Simulation summary

cubic GaAs, arsenic-on-gallium antisite defect, charge +1, spin 1/2, about Td symmetry, nucleus: As with 3 Ga at 2.47 to 2.48 Å and 1 As at 2.54 Å, with the most spin, mean of 4 alike by PBEsol on HSE06 geometries => quadrupole coupling eQVzz/h of ⁷⁵As 117 MHz, net spin on the atom (in its Voronoi cell) 0.136 electrons